Task: estimate the CCSD(T)//ωB97X-D3(BJ) result for the gas-phase dissociative electron attachment e⁻ + PbF4 → PbF3 + F⁻ (remark: not checked against measurements).
Answer: thermochemical threshold at 0 K -0.14 eV

Task: estimate the r²SCAN-D4//ωB97X-D3(BJ) result for the Cl-loss channel forming Ge(OH)3⁻ in DEA to gaseous GeCl(OH)3 (remark: not checked against measurements).
Answer: thermochemical threshold at 0 K 1.68 eV

Q: What does r²SCAN-D4//ωB97X-D3(BJ) give for the gas-phase dissociative electron attachment e⁻ + GaMe2(OPh) → GaMe2⁻ + OPh (remark: not checked against measurements)?
A: The thermochemical threshold at 0 K is 2.42 eV.

Q: What does ωB97M-V//ωB97X-D3(BJ) give for the gas-phase dissociative electron attachment e⁻ + SiCpF → SiCp + F⁻ (remark: not checked against measurements)?
A: The thermochemical threshold at 0 K is 3.07 eV.

Q: What does PBE0-D3(BJ)//ωB97X-D3(BJ) give for the gas-phase dissociative electron attachment e⁻ + Si(vinyl)F → SiF + C2H3⁻ (remark: not checked against measurements)?
A: The thermochemical threshold at 0 K is 3.04 eV.

Task: estimate the B2GP-PLYP-D3(BJ)//ωB97X-D3(BJ) result for the gas-phase dissociative electron attachment e⁻ + GaMe(NMe2)2 → Ga(NMe2)2⁻ + CH3 (remark: not checked against measurements).
Answer: thermochemical threshold at 0 K 1.66 eV

Task: estimate the r²SCAN-D4//ωB97X-D3(BJ) result for the gas-phase dissociative ionization e⁻ + SH(NEt2) → SH + NEt2⁺ (rearranged) + 2 e⁻ (remark: not checked against measurements).
Answer: thermochemical threshold at 0 K 7.50 eV

Task: estimate the CCSD(T)//ωB97X-D3(BJ) result for the gas-phase ion-pair formation e⁻ + InMe(O2CH) → InMe⁺ + O2CH⁻ + e⁻ (remark: not checked against measurements).
Answer: thermochemical threshold at 0 K 6.93 eV

Q: What does PBE0-D3(BJ)//ωB97X-D3(BJ) give for electron-impact ion-pair formation from gas-phase FeBr(CO)2 producing FeBr(CO)⁻ and CO⁺ (remark: not checked against measurements; a ground state's spin is unsure)?
A: The thermochemical threshold at 0 K is 13.44 eV.

Q: What does PBE0-D3(BJ)//ωB97X-D3(BJ) give for the gas-phase dissociative ionization e⁻ + Ge(CH2Ph)Cl3 → Ge(CH2Ph)Cl2⁺ + Cl + 2 e⁻ (remark: not checked against measurements)?
A: The thermochemical threshold at 0 K is 11.20 eV.

Task: estimate the CCSD(T)//ωB97X-D3(BJ) result for the Br-loss channel forming CuBr⁻ in DEA to gaseous CuBr2 (remark: not checked against measurements).
Answer: thermochemical threshold at 0 K 0.61 eV

Q: What does B2GP-PLYP-D3(BJ)//ωB97X-D3(BJ) give for the gas-phase dissociative ionization e⁻ + GeMe3(SiH3) → GeMe2(SiH3)⁺ + CH3 + 2 e⁻ (remark: not checked against measurements)?
A: The thermochemical threshold at 0 K is 9.71 eV.

Q: What does r²SCAN-D4//ωB97X-D3(BJ) give for the gas-phase dissociative ionization e⁻ + SiCl3(OtBu) → SiCl2(OtBu)⁺ + Cl + 2 e⁻ (remark: not checked against measurements)?
A: The thermochemical threshold at 0 K is 11.70 eV.

Q: What does r²SCAN-D4//ωB97X-D3(BJ) give for the gas-phase electron-impact dissociative ionization e + Sn(SH)4 → Sn(SH)3⁺ + SH + 2e (remark: not checked against measurements)?
A: The thermochemical threshold at 0 K is 10.02 eV.

Task: estimate the ωB97M-V//ωB97X-D3(BJ) result for the gas-phase dissociative electron attachment e⁻ + dmamp → (CH3)2NCH2C(O)CH3 + CH3⁻ (parent molecule: 1-dimethylamino-2-methyl-2-propoxyl radical) (remark: not checked against measurements).
Answer: thermochemical threshold at 0 K 0.12 eV

Task: estimate the r²SCAN-D4//ωB97X-D3(BJ) result for gas-phase negative ion formation via e⁻ + ScCl3(CO) → ScCl2(CO) + Cl⁻ (remark: not checked against measurements).
Answer: thermochemical threshold at 0 K 1.07 eV

Q: What does r²SCAN-D4//ωB97X-D3(BJ) give for the O-loss channel forming NbF2⁻ in DEA to gaseous NbOF2 (remark: not checked against measurements)?
A: The thermochemical threshold at 0 K is 6.66 eV.

Q: What does PBE0-D3(BJ)//ωB97X-D3(BJ) give for the gas-phase dissociative ionization e⁻ + TiF4(py) → TiF3(py) + F⁺ + 2 e⁻ (py: pyridine) (remark: not checked against measurements)?
A: The thermochemical threshold at 0 K is 22.62 eV.

Task: estimate the r²SCAN-D4//ωB97X-D3(BJ) result for the reaction SnF2(NH2)(g) + e⁻ → SnF2(g) + NH2⁻(g) (remark: not checked against measurements).
Answer: thermochemical threshold at 0 K 0.59 eV

Q: What does PBE0-D3(BJ)//ωB97X-D3(BJ) give for the VOF⁺ + O + 2e⁻ channel in electron ionization of gaseous VO2F (remark: not checked against measurements)?
A: The thermochemical threshold at 0 K is 14.03 eV.

Q: What does ωB97M-V//ωB97X-D3(BJ) give for the gas-phase dissociative electron attachment e⁻ + TiCl4(NMe3) → TiCl4⁻ + NMe3 (remark: not checked against measurements)?
A: The thermochemical threshold at 0 K is -2.38 eV.

Q: What does B2GP-PLYP-D3(BJ)//ωB97X-D3(BJ) give for the gas-phase ion-pair formation e⁻ + InMe2(NC4H8) → InMe2⁻ + NC4H8⁺ (rearranged) + e⁻ (ligand: pyrrolidino) (remark: not checked against measurements)?
A: The thermochemical threshold at 0 K is 6.65 eV.

Task: estimate the PBE0-D3(BJ)//ωB97X-D3(BJ) result for the gas-phase dissociative electron attachment e⁻ + CuCp(C2H4) → Cu(C2H4)⁻ (as loosely held pieces) + Cp (remark: not checked against measurements).
Answer: thermochemical threshold at 0 K 2.76 eV

Q: What does r²SCAN-D4//ωB97X-D3(BJ) give for electron-impact ion-pair formation from gas-phase Mo(CO)(N2) producing Mo(N2)⁻ and CO⁺ (remark: not checked against measurements; a ground state's spin is unsure)?
A: The thermochemical threshold at 0 K is 15.16 eV.